Calculations on PbAl2HfO6 (P4/mmm, no. 123) with DFT (PBEsol) (remark: doubtful) yield a directionally averaged hole effective mass (harmonic mean) of 0.460 mₑ.
With rSCAN, we obtain for Ge4SSe3 (Pm, no. 6) a directionally averaged hole effective mass (harmonic mean) of 0.561 mₑ.
With DFT (PBE), we obtain for Pb4Sn2Bi2O13 (Imm2, no. 44) a directionally averaged hole effective mass (harmonic mean) of 1.638 mₑ.
Calculations on Rb2Te (P6_3/mmc, no. 194) (under 1.5 GPa) with DFT (PBE) yield a directionally averaged hole effective mass (harmonic mean) of 0.428 mₑ.
With DFT-LDA, we obtain for rhombohedral BaTiO3 (R3m, no. 160) (remark: doubtful) a directionally averaged hole effective mass (harmonic mean) of 1.120 mₑ.
Calculations on Zn3S2Se (P3m1, no. 156) (under biaxial strain of +4.5% in the (0001) plane, other dimensions fixed) with DFT (PBE) yield a directionally averaged hole effective mass (harmonic mean) of 0.360 mₑ, a strain energy per atom of 37.08 meV/atom and an average in-plane normal stress (+ tensile, − compressive) of 5.655 GPa.
Calculations on SrAgSeCl (P4/nmm, no. 129) with DFT (PBEsol) yield a directionally averaged hole effective mass (harmonic mean) of 0.573 mₑ.
Calculations on In3AlN4 (Cm) (-1.5% biaxial strain in the (001) plane) with TPSS (remark: doubtful: the gap is so narrow that the bands may be inverted) yield a directionally averaged hole effective mass (harmonic mean) of 0.122 mₑ.
With WC, we obtain for PbSbS2Br (C2/m, no. 12) (remark: doubtful) a directionally averaged hole effective mass (harmonic mean) of 0.779 mₑ.
With DFT (PBEsol), we obtain for Ge5Si11 (Pm, no. 6) a directionally averaged hole effective mass (harmonic mean) of 0.165 mₑ.
Calculations on Hf3Zr2S10 (C2/m, no. 12) ([010] axis strained uniaxially by +1%) with DFT (PBE) yield a directionally averaged hole effective mass (harmonic mean) of 0.678 mₑ.
Calculations on Na4SeSO8 (F222, no. 22) ([100] axis strained uniaxially by -3.6%) with r2SCAN+D3(BJ) (remark: doubtful) yield a directionally averaged hole effective mass (harmonic mean) of 4.369 mₑ.
With DFT (PBEsol), we obtain for HfTiN2O (Cm, no. 8) (under +1.12% shear between [100] and [010]) a directionally averaged hole effective mass (harmonic mean) of 0.789 mₑ, a strain energy per atom of 0.473 meV/atom and a shear stress σs of 1.293 GPa.
With PBE+D3(BJ), we obtain for WMo3S8 (Imm2, no. 44) (under biaxial strain of +1.6% in the (010) plane, other dimensions fixed) a directionally averaged hole effective mass (harmonic mean) of 0.653 mₑ, a strain energy per atom of 7.370 meV/atom and an average in-plane normal stress (+ tensile, − compressive) of 4.375 GPa.
With r2SCAN meta-GGA, we obtain for ZnV2O6 (C2, no. 5) (ε_biax = +2.25% in the (001) plane) a directionally averaged hole effective mass (harmonic mean) of 2.279 mₑ.
Calculations on LiAlC2O6 (R-3) with DFT-LDA (remark: doubtful) yield a directionally averaged hole effective mass (harmonic mean) of 3.247 mₑ.